Computed values

r²SCAN run on monoclinic AgLi2F4 (C2/c) finished: field gradient Vzz (Ag) = -8.85 ×10²¹ V/m², field gradient's asymmetry (Ag) = 0.42
r²SCAN run on monoclinic Pb2Zn3P2O14Te2 (P21/c) finished: electron density of states mass = 0.51 m_e, effective density of conduction states at 300 K = 9.1e+18 per cm³, distance to the next conduction band = 0.54 eV, hole mass = 2.7 m_e, hole density of states mass = 3.0 m_e, effective density of valence states at 300 K = 1.3e+20 per cm³
r²SCAN+U+rVV10 run on triclinic Fe2(C2O4)(HPO4)2·2H2O (P-1) finished: shear modulus = 23.4 GPa, Young's modulus = 59.6 GPa, Poisson ratio = 0.27, density = 2.70 g/cm³, hydrostatic bulk modulus = 39.8 GPa, universal anisotropy index = 2.9
r²SCAN run on monoclinic AcHF10B2 (P21/m) finished: formation energy = -3.32 eV/atom
r²SCAN+U run on tetragonal IrCuBa2O6 (I4/mmm) finished: electrons per atom (filled shells, O 2p) = 5.1, band centre from the valence band top (filled shells, O 2p) = -2.74 eV
r²SCAN run on Ba3CaF8 (I4/mmm) finished: electron mass (in the ab plane) = 0.77 m_e, electron mass (along c) = 1.2 m_e
r²SCAN+rVV10 run on tetragonal Pd3La4Sb8 (P-4m2) finished: plasma frequency = 3.36 eV, rms Fermi velocity = 4.17 ×10⁵ m/s, resistivity times mean free path = 20.5 ×10⁻¹⁶ Ω m², lowest plasma frequency = 1.02 eV, highest plasma frequency = 4.05 eV, resistivity times mean free path along best axis = 14.2 ×10⁻¹⁶ Ω m²
r²SCAN run on rhombohedral Y3La5S8 (R-3m) finished: mean Bader basin volume (La) = 22.7 Å³, mean Bader basin volume (Y) = 15.6 Å³, mean Bader basin volume (S) = 27.7 Å³
r²SCAN run on Ba8AuGa2 (C2/m) finished: shear modulus = 8.0 GPa, Young's modulus = 20.5 GPa, Poisson ratio = 0.27, density = 4.98 g/cm³, hydrostatic bulk modulus = 14.5 GPa, universal anisotropy index = 0.88
r²SCAN run on CuAu3 (Pm-3m) (remark: metallic, and in good metals electrons carry most of the heat) finished: electronic thermal conductivity by Wiedemann Franz at 300 K = 150 W/(m K), bulk over shear modulus = 5.52, longitudinal sound speed = 3.37 km/s, transverse sound speed = 1.29 km/s, mean sound speed = 1.46 km/s, Debye temperature = 172 K, minimum lattice thermal conductivity = 0.52 W/(m K)
r²SCAN run on tetragonal RhCoSrGe2 (I-4m2) finished: formation energy = -0.58 eV/atom
r²SCAN run on triclinic Ca3BaSi10O6N12 (P1) finished: bulk over shear modulus = 2.12, longitudinal sound speed = 8.28 km/s, transverse sound speed = 4.45 km/s, mean sound speed = 4.97 km/s, Debye temperature = 645 K, minimum lattice thermal conductivity = 1.8 W/(m K)